Tl3AsSe2S [Cm] (-1.6% uniaxial strain along [001]) was studied in DFT-PBE, where its volume equals 30.9 Å³ per atom.